| crystal | case | functional | remark | Mo 3d5/2 core-level shift vs. Mo bonded to 6 C in gaseous molybdenum hexacarbonyl (adsorbate-free surface work function added) [eV] |
|---|---|---|---|---|
| Mo(110)-(2×1)-O (θ = 1/2, 3-fold hollow sites) | Mo atom (in C5MoO5; bonded to 5 C, and to O of the surface) of reacted Mo(CO)6 (split into C5MoO5 (on Mo and O) and CO (on Mo)), 0.89 nm⁻² coverage | PBEsol ΔSCF on r²SCAN+rVV10 geometries | not checked against measurements; other products may be lower; less sure for a transition metal in a compound | -1.48 |